{"formula": "yttrium palladium phosphide Y₂Pd₆P₃", "sg": "P31m, No. 157", "case": "S_P center, substituted fraction x = 1/9", "xc": "HSE06 hybrid DFT", "substitutional energy [eV]": 0.54}